Calculated properties

r2SCAN+rVV10 predicts that the (11-20) surface of rhombohedral BaSnF6 [R-3, rhombohedral] has a VBM depth below vacuum of 9.69 eV. DFT (r2SCAN) predicts that the (101) surface plane of tetragonal strontium oxyorthosilicate (Sr$_{3}$SiO$_{5}$) [I4/mcm, tetragonal] has a VBM depth below vacuum of 4.43 eV.